Computed values

We ran GGA-PBEsol on Ag on the Ga site in wurtzite GaAs (1 in 18) (remark: doubtful) and found that its energy of substitution is 1.84 eV.

We ran PET-OMAD-S (machine-learned potential) on Bi on the vanadium site in B-V₂O₅ (1 in 8) and found that its energy of substitution is 5.90 eV.

We ran HSE on Nb substituting for Ti (site 2 of 3) in Ti5Cu3 (space group P4/mmm) (1 in 20) and found that its energy of substitution is 0.35 eV.

We ran PET-MAD-S 1.6 (machine-learned potential) on Ga on the Au site (next to 12 Au) in cubic RhAu₇ intermetallic (space group Fm-3m) (1 in 28) and found that its energy of substitution is -0.37 eV.

We ran r²SCAN on Se on the As site (next to 4 In) in orthorhombic ordered In₀.₇₅Al₀.₂₅As₀.₅Sb₀.₅ (space group Pmm2) (1 in 8) (remark: doubtful) and found that its energy of substitution is 0.10 eV.

We ran HSE06+D3(BJ) on N on the O site (site 1 of 3) in orthorhombic vanadium oxide (V₃O₇) (space group Pmmn) (1 in 28) (remark: doubtful: it includes the strain energy of another functional's geometry) and found that its energy of substitution is 3.91 eV.

When Zr on the Ta site in triclinic KGeTaS₅ (space group P-1) (1 in 6) is calculated with r²SCAN, the energy of substitution is -0.46 eV.

We ran LDA on Ba on the La site (site 3 of 4) in monoclinic lanthanum phosphide (LaP₂) (space group Cc) (1 in 8) (remark: doubtful: it includes the strain energy of another functional's geometry) and found that its energy of substitution is 1.94 eV.